Simulation summary

triclinic C12H24N2Se2 (No. 2) was studied in optB86b-vdW (remark: doubtful: it includes the strain energy of another functional's geometry), where its formation energy from the elements equals -0.11 eV per atom.
AgZn5 (Cmmm) was studied in PET-OMAD-S (machine-learned potential), where its formation energy from the elements equals -0.03 eV per atom.
tetragonal CoCu3Sn4 (No. 123) was studied in DFT (PBEsol), where its formation energy from the elements equals 0.18 eV per atom.
Within OFR2, tetragonal NbCo4Ag5 (No. 123) (remark: doubtful: it includes the strain energy of another functional's geometry) is found to have a formation energy from the elements of 0.42 eV per atom.